gaseous Co(acac)(cod), acac: acetylacetonato, cod: 1,5-cyclooctadiene by PBE0-D3(BJ) (remark: a ground state's spin is unsure) → d<sub>min</sub>(Co-O), central atom to ligand 1.951 Å, max. Co-O bond length (central atom to ligand) 1.996 Å, d<sub>min</sub>(Co-C), central atom to ligand 2.037 Å, max. Co-C bond length (central atom to ligand) 2.216 Å, intrinsic atomic orbital charge on the central Co 1.05 e, Bader charge of the central Co atom 0.95 e